Compound & Symmetry & Case & Theory & Remark & Result \\
\hline
BaSrHf2O6 & R3 & +1.5% shear strain between [0001] and [11-20] & hybrid DFT (HSE06) & - & calculated minimum direct energy gap 6.132 eV \\
orthorhombic F & Cmce & under 1 GPa pressure & HSE06+D3 & doubtful: two programs disagree under rVV10 & unit-cell parameter a 4.970 Å; lattice parameter b 3.385 Å; relative change in volume ΔV/V$_{0}$ -10.75 % \\